Mn$_5$Lu$_3$O$_{14}$ [R$\bar{3}$m], temperature: 300 / Boltzmann equation in r2SCAN+U / mean width of the phonons, as a share of their frequency, in r2SCAN+U at 300 K: 12.5 %
InCsSi$_7$Te$_{12}$ [P1] / HSE / theoretical band gap: 2.5 eV